First-principles data

Mg$_{4}$PdAu$_{2}$ (R$\bar{3}$m)
functional: r2SCAN
remark: metallic, and in good metals electrons carry most of the heat
bulk over shear modulus: 2.22
longitudinal sound speed: 4.06 km/s
transverse sound speed: 2.15 km/s
mean sound speed: 2.41 km/s
Debye temperature: 271 K
minimum lattice thermal conductivity: 0.66 W/(m K)

ZnO2 (Pa-3)
functional: r2SCAN
bulk over shear modulus: 2.29
longitudinal sound speed: 6.82 km/s
transverse sound speed: 3.58 km/s
mean sound speed: 4.01 km/s
Debye temperature: 561 K
minimum lattice thermal conductivity: 1.7 W/(m K)

Ca$_{2}$MgPd$_{3}$Ge$_{4}$ (P$\bar{4}$m2)
functional: r2SCAN
remark: metallic, and in good metals electrons carry most of the heat
bulk over shear modulus: 3.40
longitudinal sound speed: 4.42 km/s
transverse sound speed: 2.03 km/s
mean sound speed: 2.29 km/s
Debye temperature: 254 K
minimum lattice thermal conductivity: 0.65 W/(m K)

Ba$_{3}$MgMo$_{2}$O$_{9}$ (C2)
functional: r2SCAN+U
bulk over shear modulus: 1.66
longitudinal sound speed: 6.15 km/s
transverse sound speed: 3.56 km/s
mean sound speed: 3.95 km/s
Debye temperature: 494 K
minimum lattice thermal conductivity: 1.3 W/(m K)

SiSe$_{2}$ (I$\bar{4}$2d)
functional: r2SCAN+rVV10
bulk over shear modulus: 1.52
longitudinal sound speed: 3.59 km/s
transverse sound speed: 2.13 km/s
mean sound speed: 2.36 km/s
Debye temperature: 238 K
minimum lattice thermal conductivity: 0.50 W/(m K)

RhTi$_{2}$S$_{4}$ (C2/m)
functional: r2SCAN
remark: metallic, and in good metals electrons carry most of the heat
bulk over shear modulus: 1.80
longitudinal sound speed: 6.36 km/s
transverse sound speed: 3.59 km/s
mean sound speed: 3.99 km/s
Debye temperature: 467 K
minimum lattice thermal conductivity: 1.2 W/(m K)

Mg$_{2}$SeS (P3m1)
functional: r2SCAN
bulk over shear modulus: 2.84
longitudinal sound speed: 5.41 km/s
transverse sound speed: 2.65 km/s
mean sound speed: 2.98 km/s
Debye temperature: 305 K
minimum lattice thermal conductivity: 0.71 W/(m K)

SrAgGa$_{2}$ (Cmcm)
functional: r2SCAN
remark: metallic, and in good metals electrons carry most of the heat
bulk over shear modulus: 1.64
longitudinal sound speed: 3.90 km/s
transverse sound speed: 2.26 km/s
mean sound speed: 2.51 km/s
Debye temperature: 267 K
minimum lattice thermal conductivity: 0.60 W/(m K)